| formula | case | theory | remark | E_onset (O K-edge, σ = 0.25 Mb) [eV] | E_centroid (O K-edge XAS, 528–548 eV) [eV] | O K-edge NEXAFS peak position (1st of 3) [eV] | absorption peak position E_peak at the O K edge (peak 2 of 3) [eV] | position of the 3rd of 3 oxygen K-edge X-ray absorption peaks [eV] |
|---|---|---|---|---|---|---|---|---|
| melt-quenched amorphous InGaZnO4 (quench rate 3 K/ps) | O atom (neighbours Zn at 1.88 Å (which has 4 O), In at 2.09 Å (5 O), In at 2.09 Å (6 O)), defect-free, melt-quenched sample 8, broadened by 1 eV, energy scale aligned to the experimental peak of ZnO | LAK with a full core hole on r²SCAN geometries | such values missed their lab check; a learned potential made the glass | 531.32 | 538.16 | 532.5 | 537.9 | 540.1 |